Calculated properties

Hf on Al's site next to S on N's site in wurtzite AlN (P63mc) was studied in r2SCAN meta-GGA (remark: at or just beyond a band edge in HSE06), where its transition level above valence band (0/-1) equals 4.99 eV.

A N(Se) center in monoclinic In2Ag2TeSe3 (C2) (site 2b at 0 0.76 0.5) was studied in HSE06 hybrid DFT, where its transition level above valence band (0/-1) equals 0.05 eV and its transition level below conduction band (0/-1) equals 0.88 eV.

Within HSE06 hybrid DFT, a Si(Al) center in cubic ordered In0.25Al0.75P (P-43m) is found to have a transition level above valence band (+1/0) of 2.33 eV and a transition level below conduction band (+1/0) of 0.08 eV.

Within HSE06 hybrid DFT, Nb on Zr's site in Ca2Zr3O8 (C2/m) (site 4h at 0 0.26 0.5) is found to have a transition level above valence band (+1/0) of 4.11 eV, a transition level below conduction band (+1/0) of 1.29 eV, a transition level above valence band (0/-1) of 4.78 eV and a transition level below conduction band (0/-1) of 0.62 eV.

Within DD-RSH-CAM, Zr on In's site in In2Se3 (Imm2) is found to have a transition level above valence band (+1/0) of 1.44 eV and a transition level below conduction band (+1/0) of 0.01 eV.

A V(O) center in monoclinic AlGaO3 (C2/m) (site 4i at 0.5 0 0.24) was studied in DD-RSH-CAM (remark: further charges may be stable), where its transition level above valence band (+2/0) equals 3.33 eV and its transition level below conduction band (+2/0) equals 3.69 eV.

Interstitial H in Cd4OS3 (Pmn21) was studied in HSE06 hybrid DFT, where its transition level above valence band (+1/0) equals 1.75 eV and its transition level below conduction band (+1/0) equals 0.02 eV.

Within HSE06 hybrid DFT, a N(S) center in monoclinic AuAsOS (P21) (site 2a at 0.22 0.2 0.81) (remark: further charges may be stable) is found to have a transition level above valence band (0/-1) of 1.20 eV and a transition level below conduction band (0/-1) of 1.67 eV.

An Al(Mg) center in tetragonal ZnCdMg2Se4 (I-42m) was studied in r2SCAN+rVV10 with HSE06 band edges, where its transition level above valence band (+1/0) equals 2.68 eV and its transition level below conduction band (+1/0) equals 0.04 eV.

Within r2SCAN meta-GGA, the S(O)–Sn(Ga) complex in beta-gallium sesquioxide is found to have a transition level above valence band (+3/+1) of 0.25 eV.

Within HSE06 hybrid DFT, the Al(Hf)–La(Hf) complex in monoclinic ordered Hf0.5Zr0.5O2 (Pc) (an ordered alloy) (remark: the host may rearrange around Al_Hf–La_Hf(+2); the host may rearrange around Al_Hf–La_Hf(+1)) is found to have a transition level above valence band (+2/+1) of 0.41 eV and a transition level below conduction band (+2/+1) of 5.17 eV.

Within r2SCAN+rVV10 with HSE06 band edges, a Nd(Zn) center in defect chalcopyrite zinc gallium telluride (remark: 4f levels left out) is found to have a transition level above valence band (+1/0) of 1.41 eV, a transition level below conduction band (+1/0) of 0.39 eV, a transition level above valence band (0/-1) of 1.79 eV and a transition level below conduction band (0/-1) of 0.01 eV.

Within HSE06 hybrid DFT, an Y(Ca) center in calcium-ferrite-type Co2CaO4 (remark: further charges may be stable) is found to have a transition level above valence band (+1/0) of 2.55 eV and a transition level below conduction band (+1/0) of 1.00 eV.

A H(i) center in monoclinic Ta3SBr7 (Cm) was studied in r2SCAN+rVV10 with HSE06 band edges, where its transition level above valence band (+1/0) equals 0.41 eV, its transition level below conduction band (+1/0) equals 1.17 eV, its transition level above valence band (0/-1) equals 1.26 eV and its transition level below conduction band (0/-1) equals 0.32 eV.

Within DD-RSH-CAM, a N(O) center in rhombohedral BiBa2SbO6 is found to have a transition level above valence band (+3/+2) of 0.15 eV, a transition level below conduction band (+3/+2) of 3.39 eV, a transition level above valence band (0/-1) of 1.02 eV and a transition level below conduction band (0/-1) of 2.52 eV.

A F(O) center in triclinic Ca4P6O19 (P-1) (site 2i at 0.18 0.97 0.44) was studied in DD-RSH-CAM, where its transition level above valence band (+1/-1) equals 6.55 eV and its transition level below conduction band (+1/-1) equals 3.58 eV.

Within r2SCAN with HSE06 band edges, P on As's site in Ta4Co5As5 (I-4) (site 8g at 0.09 0.21 0.75) is found to have a transition level above valence band (+2/+1) of 0.14 eV, a transition level below conduction band (+2/+1) of 1.74 eV, a transition level above valence band (+1/0) of 0.73 eV and a transition level below conduction band (+1/0) of 1.15 eV.

O on F's site next to a vacancy of Ca in CaF2 (Fm-3m) was studied in r2SCAN meta-GGA (remark: O_F–v_Ca(+1) can rearrange into a lower defect; the host may rearrange around O_F–v_Ca(+1); the host may rearrange around O_F–v_Ca(-1); O_F–v_Ca can rearrange into a lower defect), where its transition level above valence band (+1/-1) equals 1.36 eV.

Within HSE06 hybrid DFT, an Al(Be) center in stannite SnBeCu2S4 (remark: further charges may be stable) is found to have a transition level above valence band (+1/0) of 1.13 eV and a transition level below conduction band (+1/0) of 0.03 eV.

Within r2SCAN with HSE06 band edges, interstitial H in monoclinic Cu2GeS3 (Cc) is found to have a transition level above valence band (+1/-1) of 0.79 eV and a transition level below conduction band (+1/-1) of 0.41 eV.

A V(Cu) center in tetragonal Al3CuAs2Se2 (P-4m2) was studied in DD-RSH-CAM, where its transition level above valence band (0/-1) equals 0.14 eV and its transition level below conduction band (0/-1) equals 2.30 eV.

A Br(S) center in orthorhombic AuAsS (Pca21) was studied in r2SCAN+rVV10 with HSE06 band edges, where its transition level above valence band (+1/0) equals 0.56 eV, its transition level below conduction band (+1/0) equals 0.28 eV, its transition level above valence band (0/-1) equals 0.63 eV and its transition level below conduction band (0/-1) equals 0.21 eV.

Within PBE0, the Cl(O)–Ga(Al) complex in α-aluminum(III) oxide is found to have a transition level above valence band (+2/+1) of 0.41 eV and a transition level above valence band (+1/-1) of 7.00 eV.

A V(Cd) center in triclinic C12H12CdCl2N2O2 (P-1) was studied in HSE06 hybrid DFT (remark: further charges may be stable), where its transition level above valence band (+2/0) equals 1.02 eV, its transition level below conduction band (+2/0) equals 2.62 eV, its transition level above valence band (0/-2) equals 2.25 eV and its transition level below conduction band (0/-2) equals 1.39 eV.